Computed values

crystal	symmetry	system	theory	remark	result
InAl$_7$N$_8$ (indium aluminum nitride)	Cm, No. 8	substitutional B impurity at the N site, an ordered alloy, on the 2a site with 4 Al neighbours at a mean 1.94 Å	DFT (r2SCAN)	the spin is unsure	local moment on the B atom (charge 0, in its PAW sphere) 0.59 μB; local moment on the B atom (charge -1, in its PAW sphere) 0.29 μB
Dy$_2$O$_3$ (dysprosium oxide)	Ia-3, No. 206	B interstitial	DFT (r2SCAN)	the spin is unsure; a lower state may be missing; this charge state isn't settled; 4f moments left out	local moment on the B atom (charge 0, in its PAW sphere) 0.17 μB
rhombohedral barium titanate	-	substitutional B impurity at the Ti site	DFT (r2SCAN)	this charge state isn't settled	local moment on the B atom (charge +2, in its PAW sphere) -0.01 μB
alpha-alumina	R-3c, No. 167	B interstitial	DFT (r2SCAN)	the spin is unsure; a lower state may be missing; this charge state isn't settled	local moment on the B atom (charge -2, in its PAW sphere) 0.27 μB
rutile magnesium fluoride	-	B interstitial	DFT (r2SCAN)	the spin is unsure; a lower state may be missing	local moment on the B atom (charge 0, in its PAW sphere) 0.38 μB; local moment on the B atom (charge -1, in its PAW sphere) 0.70 μB
rhombohedral antimony telluride	R-3m, No. 166	substitutional B impurity at the Te site, on the 6c site with 3 Sb neighbours at a mean 3.00 Å	r2SCAN+rVV10	this charge state isn't settled	local moment on the B atom (charge -2, in its PAW sphere) 0.24 μB
HfZrO$_4$ (HZO)	P2$_1$, No. 4	substitutional B impurity at the O site, an ordered alloy, on the 2a site with 2 Zr + 1 Hf + 1 O neighbours at a mean 2.21 Å	DFT (r2SCAN)	-	local moment on the B atom (charge +2, in its PAW sphere) 0.22 μB; local moment on the B atom (charge 0, in its PAW sphere) 0.26 μB
YAG (Y3Al5O12)	Ia-3d	B on O's site	DFT (r2SCAN)	the spin is unsure; this charge state isn't settled	local moment on the B atom (charge +2, in its PAW sphere) 0.33 μB; local moment on the B atom (charge 0, in its PAW sphere) 0.31 μB; local moment on the B atom (charge -1, in its PAW sphere) 0.62 μB; local moment on the B atom (charge -2, in its PAW sphere) 0.31 μB